Computed values

[HSE06] CaPb4S5 (Immm) (remark: doubtful: it includes the strain energy of another functional's geometry): formation energy = -0.89 eV per atom